MACE-MPA-0 (machine-learned potential) gives Nb$_4$Al$_3$C$_6$ (space group P6$_3$/mmc, No. 194) a bulk modulus of 257 GPa.
PET-MAD-S 1.6 (machine-learned potential) predicts that cubic CsPbF$_3$ (space group Pm$\bar{3}$m, No. 221) has a bulk modulus of 43 GPa.
GGA-PBEsol predicts that Th$_2$SbO$_2$I (space group P4mm, No. 99) (using the Th$_2$AsO$_2$I cell parameters) has a bulk modulus of 82 GPa.
PET-OMat-S+D3(BJ) (machine-learned potential) predicts that Y$_2$InN$_3$ (space group P$\bar{3}$m1, No. 164) has a bulk modulus of 164 GPa.
SevenNet-0 (machine-learned potential) predicts that YSc2In2N5 (space group Cm) has a bulk modulus of 161 GPa.
GGA-PBEsol predicts that NiSi2 (space group Fm-3m) has a bulk modulus of 157 GPa.
MACE-MPA-0 (machine-learned potential) gives SrPbHf$_2$O$_6$ (space group Pmm2, No. 25) a bulk modulus of 149 GPa.
MACE-MPA-0 (machine-learned potential) predicts that Ti$_4$CN$_3$ (space group Pmmm, No. 47) has a bulk modulus of 271 GPa.
PET-OMat-S (machine-learned potential) gives ZrMoN$_2$ (space group R$\bar{3}$m, No. 166) a bulk modulus of 287 GPa.
PET-OMAD-S (machine-learned potential) gives Sc$_4$Ga$_3$AlN$_8$ (space group Pm, No. 6) a bulk modulus of 129 GPa.
MACE-MPA-0 (machine-learned potential) gives wurtzite AlSb (space group P63mc) a bulk modulus of 52 GPa. Experimentally, AlSb (F-43m) has a bulk modulus of 59.3 GPa (single crystal, 300 K).
MACE-MPA-0 (machine-learned potential) predicts that HfSi$_2$Ge$_3$ (space group I$\bar{4}$m2, No. 119) (remark: doubtful: it relaxed to a cell whose proportions differ from the given one's by over 8%) has a bulk modulus of 61 GPa.
EAM (force field) predicts that CoCuAl (space group F$\bar{4}$3m, No. 216) has a bulk modulus of 113 GPa.
Stillinger-Weber (force field) gives CdHgSeTe (space group P3m1, No. 156) a bulk modulus of 47 GPa.
GGA-PBE predicts that TlGaPAs (space group Pmm2) has a bulk modulus of 55 GPa.
MACE-MPA-0 (machine-learned potential) gives Rb$_4$ZrSe$_4$ (space group P$\bar{4}$3m, No. 215) a bulk modulus of 15 GPa.